Computed values

When tricarbonyl(trimethylenemethane)ruthenium adsorbed on a full inhibitor layer of butanal (bound by butanal + H* → C4H9O*; 3.0 per nm²) on hydroxylated monoclinic ZrO2(-111), with 4.5 bridging OH per nm² (1.33 nm² cell) is calculated with transition-state theory on HSE06-D3(BJ)//r2SCAN+rVV10 (remark: not checked against measurements; with estimated vibrations), the Arrhenius E_des for intact molecular desorption at 250 °C is 0.51 eV, the log10[k_des,mol (s⁻¹)] at 150 °C is 11.5 and the log10[k_des,mol (s⁻¹)] at 250 °C is 12.6.